{"formula": "HZO", "sg": "Pc", "case": "Sr_Hf-Ta_Hf associate, ordered phase of the alloy, minimum-energy defect configuration at each q", "xc": "HSE", "remark": "the supercell may bias an open shell's anisotropy; its two charges lie on unlike sites or axes; not checked against measurements", "defect level E(-1/-2) − Ev, hydrostatic strain with ΔV/V₀ = -1.5% [eV]": 5.104, "defect level E(-1/-2) − Ev, hydrostatic strain with ΔV/V₀ = +1.5% [eV]": 4.996, "defect level E(-1/-2) − Ev, (001) biaxial strain of -2% [eV]": 5.110, "defect level E(-1/-2) − Ev, (001) biaxial strain of +2% [eV]": 5.005, "ε(-1/-2) − E_VBM under [100] uniaxial stress at -1% strain [eV]": 5.026, "ε(-1/-2) − E_VBM under [100] uniaxial stress at +1% strain [eV]": 5.064}